- RuSiO4 (C2): r2SCAN E_form -2.04 eV atom⁻¹
- Sc3MgPtP5 (R3m): r2SCAN+rVV10 E_form -1.20 eV atom⁻¹
- Mg3W7N12 (P-31m): r2SCAN E_form -0.84 eV atom⁻¹
- Pt2TeSe4 (P-1): r2SCAN+rVV10 E_form -0.36 eV atom⁻¹
- LiMgH3 (C2/m): r2SCAN E_form -0.31 eV atom⁻¹
- CaCdVO3Te (P4/nmm): r2SCAN E_form -1.97 eV atom⁻¹
- KNaTiF6 (P63mc): r2SCAN E_form -3.44 eV atom⁻¹
- Mg3HfO5 (Pc): r2SCAN E_form -3.21 eV atom⁻¹
- Ga2NbO5 (Cc): r2SCAN E_form -2.34 eV atom⁻¹
- LaVMn2 (Cmcm): r2SCAN E_form -0.08 eV atom⁻¹
- AlV2O4 (I41/amd): r2SCAN+U E_form -2.77 eV atom⁻¹
- Mg2(CH2O2N)(BO3) (C2): r2SCAN+rVV10 E_form -1.93 eV atom⁻¹
- Mg2MnRuN4 (P21/m): r2SCAN E_form -0.58 eV atom⁻¹
- Lu4Y8Fe4GaPb (Immm): r2SCAN E_form -0.17 eV atom⁻¹
- PdF4 (Fdd2): r2SCAN E_form -1.37 eV atom⁻¹
- Mg3Ru2In5 (Pmm2): r2SCAN E_form -0.04 eV atom⁻¹